{"compound": "BiAlF6", "space_group": "R-3", "system": "Sn atom occupying a Bi lattice site, 1 out of 4", "method": "HSE06", "substitutional energy [eV]": 1.05}